Within DFT-PBE, Zr substituting for Ti in TiCuAl4 (P4/nmm) (1 in 4) is found to have a near-Fermi-level density of states (DOS, window half-width ≈ 0.4 eV) of 0.674 states/eV per atom.
Within r²SCAN+rVV10, Mg2Y4GeSb3 (Amm2) is found to have a near-Fermi-level density of states (DOS, window half-width ≈ 0.4 eV) of 0.324 states/eV per atom.
AgLiTcCl6 (R3) was studied in DFT-r2SCAN (remark: doubtful), where its near-Fermi-level density of states (DOS, window half-width ≈ 0.4 eV) equals 0.811 states/eV per atom.
LaThRu6B4 (P6/mmm) was studied in rev-vdW-DF2, where its near-Fermi-level density of states (DOS, window half-width ≈ 0.4 eV) equals 0.699 states/eV per atom.